DFT (PBEsol) run on Sn2GeSi7C2 (Cm) (remark: doubtful: the cell and its end members may not have kept one structure) finished: energy of mixing from Ge3Si7C2 and Sn3Si7C2 in the Cm structure = 43.15 meV/atom